HSE06+D3(BJ) gives NaCl-type NdN a net spin moment of 1.50 μB/atom. Experimentally, it has a saturation moment per atom of 1.55 μB (NaCl type, 0 K).
DFT (LDA) gives a sheet of CdNi2Br6 (space group C2/m) (2 layers) a net spin moment of 0.44 μB/atom.